DFT results

[HSE06 hybrid DFT] Cd4BeS5 [I-4]: lattice parameter a = 8.935 Å, length of lattice vector c = 5.692 Å, ρ_calc = 4.524 g/cm3, mean nearest-neighbor separation = 2.333 Å, shortest Be–neighbor distance in the first coordination shell = 2.135 Å, maximum distance from Be to its first-shell neighbors = 2.135 Å
[r2SCAN meta-GGA] ordered Ta1.5Nb0.5WAg [Pmm2], under 3 GPa: lattice parameter a = 3.277 Å, b lattice parameter = 6.556 Å, length of lattice vector c = 6.350 Å, ρ_calc = 14.84 g/cm3, mean nearest-neighbor separation = 2.777 Å, shortest W–neighbor distance in the first coordination shell = 2.746 Å